formula  space group  system  theory  remark  result
amorphous oxide of Ga and Zn in the atomic ratio 1:5  -  O atom (bonded to 2 Ga and 1 Zn; 3.14 Å from the defect) at an O vacancy (charge +2; the missing O was bonded to 1 Ga and 3 Zn; nearest metals Ga at 2.0 Å, Zn at 2.1 Å, Zn at 2.6 Å, Zn at 2.7 Å and Ga at 3.2 Å)  LAK on r2SCAN geometries  such values missed their lab check; a learned potential made the glass  ¹⁷O quadrupolar coupling constant C_Q 4.44 MHz
the gas-phase ion-pair formation e⁻ + MgCp(SiH3) → MgCp⁺ + SiH3⁻ + e⁻  -  -  CCSD(T)//ωB97X-D3(BJ)  not checked against measurements  E$_{th}$ (thermochemical, 0 K) 7.84 eV
clean hexagonal La$_2$O$_3$(0001)  -  ordered monolayer of the phosphonic acid C8H19O3P (R-PO(OH)2 → RPO3H* + H*, R = octyl, H* on a surface anion), 2.99 molecules/nm², 2 per cell  BEEF-vdW on rev-vdW-DF2 geometries  not checked against measurements; protons moved, so the layer isn't quite the equation's product; includes a rearrangement of the surface  per-molecule reaction energy ΔE$_r$ (from the uncoated surface and gaseous reactant, ΔE$_r$ < 0 favorable) -3.57 eV
4H-silicon carbide  -  C–C defect pair ($\mathrm{C_{i}}$–$\mathrm{C_{i}}$), spin state with total moment 0 μB for defect charge +2 and 1 μB for defect charge +1  HISS  such barriers missed their lab check, and real ones can be far lower  Marcus barrier for electron capture in charge state +2 2.32 eV; ΔE$_b$ for hole capture, q = +1 (classical, from potential energy curves along the configuration coordinate) 0.01 eV; Marcus-theory energy barrier to hole capture, initial charge +1 0.02 eV
hydrogen-terminated silicon (111) surface with one H on each topmost atom  -  recoil ejection of SiH from the surface, θ = 50° from the outward normal, φ random over open azimuths, SiH kicked as a whole, 3 Si-Si surface bonds, Si 1.50 Å beneath the highest atom, 1.15 nm² cell, T = 0 K  DFT (r2SCAN)  Bader's method divides the host's own bonds unreliably  Bader charge on the kicked Si atom before the kick 0.66 e; mean Bader charge on the bonded Si neighbors before the kick -0.03 e
gas-phase ligand exchange PtH2(MeCp)(CH3) + AlH3 → PtH3(MeCp) + AlH2(CH3)  -  -  ωB97X-D3(BJ)  -  Pt–C interatomic distance for the bond that reacts in the first reactant 2.06 Å; Pt-C Mayer BO (reacting bond, reactant 1) 0.91; Hirshfeld charge q_Pt in reactant 1 0.34 e; internuclear distance of the reacting Al–H bond in the second reactant 1.59 Å; Al–H Mayer bond order in the second reactant (reacting bond) 0.95; Hirshfeld partial charge on the Al atom of the second reactant 0.49 e
hexagonal gallium(III) nitride  -  Zn–S defect pair (ZnGa–SN), charge 0, Cs symmetry, local vibrational mode: the 2nd highest of 3, in a phonon gap  DFT (r2SCAN)  its lab check passed, but had no case like this  Δω$_{harm}$ (³²S → ³⁴S, defect S atom) -9.3 cm⁻¹
heavily thallium-doped AlN (P63mc, 2.78% of the aluminum replaced, 1.3×10²¹ dopant atoms/cm³)  -  neutral dopants arranged periodically, fixed undoped r2SCAN cell, without spin-orbit interaction  DFT (r2SCAN)  not checked against measurements  number of mobile carriers per dopant in the bands of the host 0.00
gas-phase ligand exchange ZnCl2 + (CH3)2NNH2 → Zn(CH3N(CH3)NH)Cl + HCl  -  -  CCSD(T)//ωB97X-D3(BJ)  -  H(products) − H(reactants) at 298 K 97.9 kJ mol⁻¹
Si2N2O  Cmc21  Ni on Si's site, net spin 5 μB at charge +1 and 4 μB at charge 0  DFT (r2SCAN)  the spin is unsure; one charge would lose its carrier to a band; from an extrapolated curve; such barriers missed their lab check, and real ones can be far lower  ΔE$_b$ for hole capture, q = 0 (classical, from potential energy curves along the configuration coordinate) 0.16 eV; Marcus-theory energy barrier to hole capture, initial charge 0 0.16 eV
Cl-covered Si$_{0.5}$Ge$_{0.5}$(100) surface (2×1, 1 Cl on each dimer atom)  -  etch step (*Ge)(*Si)GeCl2 → the surface without it + GeCl2(g) (GeCl2 leaving; once the site has reacted with 1 HCl), at the Ge that starts bonded to Cl at 2.17, Cl at 2.18, Si at 2.41 and Ge at 2.45 Å, whose 2.41 Å bond breaks, whose 2.45 Å bond breaks, 1.22 nm² cell  RPBE//r2SCAN+rVV10  r2SCAN+rVV10 missed its lab check on desorption; includes the strain of a crowded layer; one random arrangement of the alloy  energy of reaction to form the isolated products -0.02 eV; energy required to desorb the volatile reaction product -0.43 eV
gaseous ZrCpMe  -  name: (cyclopentadienyl)(methyl)zirconium  binary-encounter-Bethe (BEB) theory on G0W0 levels//ωB97X-D3(BJ)  not checked against measurements  maximum of the total ionization cross section σ$_{ion}$(E) for electron collisions 22.3 Å²; electron energy at the ionization cross section maximum 66 eV
fourth transition state in the aqueous cleavage of the Si-O bond of SiF3-OSn(OH)3 (a cluster model of a silicate of Sn) by H3PO4  -  3 further explicit waters, etchant at 1 mol/L, associative path; at this point: H transfer  B3LYP-D4/C-PCM  -  interatomic distance r(Si-O) for the bond to the departing group 1.855 Å; magnitude of the imaginary wavenumber 402 cm⁻¹
protolytic elimination of CH$_4$ from BCl$_2$CH$_3$ + HCl to form BCl$_3$ in the gas phase  -  -  r2SCAN-D4//ωB97X-D3(BJ)  -  H(products) − H(reactants) at 298 K -64.6 kJ mol⁻¹
gaseous MoCpCl  -  name: chloro(cyclopentadienyl)molybdenum  G0W0@ωB97X-D3(BJ)//ωB97X-D3(BJ)  not checked against measurements  IE of occupied level 1, numbered from the top with degenerate levels merged 6.6 eV; IE of occupied level 2, numbered from the top with degenerate levels merged 7.4 eV; IE of occupied level 3, numbered from the top with degenerate levels merged 7.5 eV; IE of occupied level 4, numbered from the top with degenerate levels merged 7.7 eV; IE of occupied level 5, numbered from the top with degenerate levels merged 10.0 eV; IE of occupied level 6, numbered from the top with degenerate levels merged 11.3 eV
β-phase Si$_3$N$_4$(0001) at coverages of 6.0 NH$_2$ nm⁻² and 6.0 NH nm⁻²  -  reaction N-H* + Ga(NMe2)3 → N-Ga(NMe2)2* + HNMe2 (first ligand exchange), 1.50 nm² surface cell  r2SCAN+rVV10  this method missed its lab check on barriers  activation energy from the adsorbed state 0.60 eV; E(TS) − E(separated reactants) -0.63 eV; activation barrier for the reverse reaction, starting from the adsorbed products 1.04 eV; largest energy rise from any state to any later state along the reaction coordinate, including product desorption 1.25 eV
bimolecular gas-phase exchange TaHBr$_4$ + SiH$_4$ → TaH$_2$Br$_3$ + SiH$_3$Br  -  -  transition-state theory with Eckart tunneling on r2SCAN-D4//ωB97X-D3(BJ)  not checked against measurements  log10 of the high-pressure-limit rate constant (cm³ molecule⁻¹ s⁻¹) at 100 °C -26.0; log10 of the high-pressure-limit rate constant (cm³ molecule⁻¹ s⁻¹) at 200 °C -23.4; log10 of the high-pressure-limit rate constant (cm³ molecule⁻¹ s⁻¹) at 300 °C -21.7; log10 of the high-pressure-limit rate constant (cm³ molecule⁻¹ s⁻¹) at 400 °C -20.4
single S adatom supported on a WS$_2$ monolayer sheet  -  -  r2SCAN+rVV10  this method missed its lab check on barriers; assumes that the spin changes freely along the path  lowest hopping diffusion barrier 1.526 eV
reactant complex of the gas-phase ligand exchange MoH2(EtCp)2 + AlCl3 → MoH(EtCp)2Cl + AlHCl2  -  calculated as a singlet  PW6B95-D3(BJ)//ωB97X-D3(BJ)  not checked against measurements  H$_{rel}$ (298 K, separated reactants as zero) -159.9 kJ mol⁻¹
the reaction Zr(CH3)2Cp2* → Zr(CH3)Cp2* + CH3* on Al-terminated D023-ZrAl3(110)  -  -  rev-vdW-DF2  the barrier may be too low, as DFT didn't follow the whole path; the barrier may be far too high, as the path may not begin at the reactant's lowest pose  r(Zr···C) of the scissile bond in the transition structure 3.63 Å; transition-state imaginary-mode wavenumber with immobile slab atoms, sign dropped 90 cm⁻¹; net QTAIM charge on the adsorbate in the transition state -0.80 e; ZPE difference between transition state and initial state -0.06 eV
bare wurtzite ZnO(10-10)  -  surface Zn atom (bonded to 3 O, and to C of the adsorbate; 0.2 Å above the adsorbate-free surface's top heavy atom) beside the adsorbed product of the step AlMe3 → AlMe2* + Me*, coverage 0.75 per nm²  r2SCAN ΔSCF on r2SCAN+rVV10 geometries  its lab check passed, but had no case like this; its calibration, in a metal, may not carry over; the product may have lower forms  Zn 2p3/2 binding energy (referenced to the vacuum level of the adsorbate-free surface, calibrated to one measured line) 1026.00 eV
zircon-type hafnium orthosilicate  -  La–Al defect pair (LaHf–AlSi), charge -1, spin 1/2, about C1 symmetry, nucleus: O with 1 Si at 1.64 Å and 2 Hf at 2.13 to 2.27 Å, 2.59 Å from the atom with the most spin  hybrid DFT (HSE06)  -  smallest-magnitude principal value of the ¹⁷O hyperfine tensor -8.62 MHz; principal component of A(¹⁷O) with the second-largest magnitude -8.71 MHz; ¹⁷O principal hyperfine coupling constant (largest in magnitude) -20.4 MHz; A$_{iso}$^core(¹⁷O) 2.85 MHz
O vacancy near the HfO$_2$/In-terminated InP(001) interface  -  2.1 Å into the amorphous HfO2 from interface 1, the upper cation-terminated (001) face of InP against HfO2, at a site bonded to 3 Hf, Fermi level at the VBM of InP, against O2 molecules  hybrid DFT (HSE06)  one site in one model; includes a wider rearrangement of the stack; the carrier is trapped on other atoms nearby; not converged with the cell's size; not checked against measurements  formation energy for a defect charge of 0 3.98 eV
the reaction SiBr(CH3)2* → SiBrCH3* + CH3* on W(110)  -  -  harmonic transition-state theory on r2SCAN+rVV10//rev-vdW-DF2  the same calculation in rev-vdW-DF2 missed its lab check on barriers  decadic logarithm of the forward rate coefficient in s⁻¹ at 200 °C 7.4; decadic logarithm of the forward rate coefficient in s⁻¹ at 300 °C 8.2; decadic logarithm of the forward rate coefficient in s⁻¹ at 400 °C 8.7; log10 k$_b$ (s⁻¹ per site, unit coverages) at 300 °C 9.7
wurtzite AlN  P63mc  interstitial Pt, neutral  DFT (PBEsol)  -  d(Pt–Al) for the 2nd closest Al atom 2.31 Å; radial Pt–Al force constant k$_r$ (2nd closest neighbouring Al atom) 11.1 eV/Å²
layered hexagonal (held flat) AlN with Be on 8.33% of the cation sites and Ge on 8.33% of the cation sites  -  stress-free, one quasi-random Al40Be4Ge4N48 cell  r2SCAN+rVV10  -  Al effective coordination number 4.5; mean bond length of aluminum atoms 1.933 Å; Be effective coordination number 3.4; mean bond length of beryllium atoms 1.819 Å; Ge effective coordination number 4.4; mean bond length of germanium atoms 1.900 Å
amorphous SnO2  -  one Kr atom, at one cell's bottleneck, centred 1.55 Å from the nearest atom of the undisturbed glass, closest contact Kr to O 2.51 Å  r2SCAN+rVV10  not checked against measurements; a learned potential made the glass; bonds of the glass change; what the saddle joins is unconfirmed; one of the path's saddles is unconfirmed, so the barrier may be too low; a lower path may be missing; the top is approximate, as no saddle converged  permeation activation energy E$_P$ (maximum along the most favorable pathway through the glass, measured from the free gas) 6.61 eV; bottleneck energy of the easiest diffusion path through the glass, relative to the most stable site 3.55 eV; zero-point energy correction to the permeation barrier 0.03 eV
orthorhombic hafnium dioxide  Pca2$_1$  vacancy–Si defect pair (VO–SiHf), defect charge +1, S = 1/2, O position (4 × Hf, d$_{avg}$ = 2.18 Å), ~C1 point symmetry  r2SCAN on HSE06 geometries  the electron may be partly the host's own  integrated spin density summed over all Hf sites 0.68 electrons; integrated spin density summed over all O sites 0.32 electrons; integrated spin density summed over all Si sites 0.00 electrons
gas-phase dissociative electron attachment e⁻ + Sc(NEtMe)2(OH) → Sc(NEtMe)2⁻ + OH  -  -  PBE0-D3(BJ)//ωB97X-D3(BJ)  not checked against measurements  E$_{th}$ (thermochemical, 0 K) 4.89 eV
TiN(111) with a full next-N-site layer of O, one in three of them bearing H  -  loss peak (mostly the O-H stretch of OH bonded to three Ti) in the infrared difference spectrum (after less before, reacting groups only, field normal to the surface, 20 cm-1 line width) of the step O-H* + MoO2Cl2 → O-MoO2Cl* + HCl, 0.9 nm² supercell  r2SCAN+rVV10  such values missed their lab check in r2SCAN+rVV10; an idealized termination; the product may have lower forms  band position (harmonic approximation) 3779 cm⁻¹
RuH$_2$(PF$_3$)$_4$(g) + 4 O$_3$(g) = Ru(s) + 4 POF$_3$(g) + H$_2$(g) + 4 O$_2$(g)  -  -  RPBE//rev-vdW-DF2  this method missed its lab check, putting depositions too far uphill  Δ$_r$G at 200 °C, p$_i$ = 1 bar for every gas -17.09 eV; Δ$_r$G at 300 °C, p$_i$ = 1 bar for every gas -17.62 eV; Δ$_r$G at 400 °C, p$_i$ = 1 bar for every gas -18.12 eV
aqueous [Ag(CH2N5)(OH)]⁻  -  linear, singlet, ligand bound by 1 ring N; ligand, in any protonation state: 5-aminotetrazolate  ωB97M-V/SMD//B3LYP-D4 with 12 explicit outer waters  -  total IAO charge on the outer water molecules -0.39 e